First-principles data

LDA gives the (010) face of ordered Sn0.5Ge0.5Te (Cm) (8.6 Å film) (remark: doubtful: it includes the strain energy of another functional's geometry) a surface energy γ of 0.5 J m-2. PET-OMat-S (machine-learned potential) gives the (010) surface of HfTiSi4 (Amm2) (5.4 Å film) a surface energy γ of 1.9 J m-2. PET-OMAD-S (machine-learned potential) predicts that the (11-20) surface of 15R-ZnS (R3m) (3.8 Å film) has a surface energy γ of 0.4 J m-2. PBEsol predicts that the (101) face of NiO (nickel oxide) (P42/mmc) (12.1 Å film) has a surface energy γ of 1.2 J m-2. PBE predicts that the (11-20) face of ordered Ga0.5Al0.5P (R3m) (3.9 Å film) has a surface energy γ of 0.6 J m-2. WC predicts that the (11-20) face of CoAg (P-6m2) (9.3 Å film) (remark: doubtful: it includes the strain energy of another functional's geometry) has a surface energy γ of 1.3 J m-2. PBEsol predicts that the (100) face of RuIr2Si6 (I4/mmm) (3.9 Å film) has a surface energy γ of 1.4 J m-2. LDA gives the (001) face of Pb3S2Se (Immm) (6.3 Å film) (remark: doubtful: it includes the strain energy of another functional's geometry) a surface energy γ of 0.9 J m-2. ADP (force field) gives the (0001) surface of α-Zr (P63/mmc) (15.4 Å film) a surface energy γ of 0.9 J m-2. Experimentally, Zr (α (hcp), P63/mmc) has a mean surface energy of 1.9 J/m². MACE-MPA-0 (machine-learned potential) predicts that the (11-20) face of TaNbAsP (P3m1) (8.4 Å film) has a surface energy γ of 1.9 J m-2. MACE-MPA-0 (machine-learned potential) predicts that the (001) face of B1 indium phosphide (8.2 Å film) has a surface energy γ of 0.3 J m-2. Experimentally, InP (F-43m) has a surface energy of 0.86 J/m² (single crystal, (110) face, indentation bend fracture). PBEsol gives the (110) surface of TiRhCoAl (P4mm) (8.5 Å film) a surface energy γ of 1.9 J m-2. PBEsol gives the (001) face of Mg6SiSn2 (Immm) (14.0 Å film) a surface energy γ of 0.7 J m-2. PBEsol predicts that the (010) face of InGa2P2As (Cm) (8.0 Å film) has a surface energy γ of 0.7 J m-2. PBEsol predicts that the (11-20) surface of TiTaC2 (R-3m) (6.2 Å film) has a surface energy γ of 3.9 J m-2. r2SCAN predicts that the (010) face of AuIn2Sn2 (Fmm2) (9.7 Å film) (remark: doubtful: it includes the strain energy of another functional's geometry) has a surface energy γ of 0.3 J m-2. rigid-ion Morse (force field) gives the (11-20) face of hexagonal delafossite ScCuO2 (4.8 Å film) a surface energy γ of 1.2 J m-2. PBE predicts that the (100) surface of WMoN2 (Imm2) (7.2 Å film) has a surface energy γ of 1.9 J m-2. r2SCAN predicts that the (110) surface of beta-PtI2 (P21/c) (10.3 Å film) (remark: doubtful: it includes the strain energy of another functional's geometry) has a surface energy γ of 0.3 J m-2. PBEsol gives the (110) face of CoPtAuCu (Pmm2) (8.9 Å film) (remark: doubtful: it includes the strain energy of another functional's geometry) a surface energy γ of 1.9 J m-2. WC gives the (11-20) face of C2Si (P3m1) (8.8 Å film) (remark: doubtful: it includes the strain energy of another functional's geometry) a surface energy γ of 2.5 J m-2. TPSS predicts that the (100) face of ScVSi2 (Pmn21) (3.6 Å film) (remark: doubtful: it includes the strain energy of another functional's geometry) has a surface energy γ of 1.8 J m-2. PBEsol predicts that the (10-11) face of LaCu2 (P6/mmm) (13.2 Å film) has a surface energy γ of 1.1 J m-2. PBE predicts that the (11-20) surface of TaVC2 (R-3m) (9.2 Å film) has a surface energy γ of 3.1 J m-2.